DFT results

Cu$_{2}$MnPt$_{2}$ [R$\bar{3}$m, no. 166] by r2SCAN (remark: not the ground state) => formation energy 0.0 eV per atom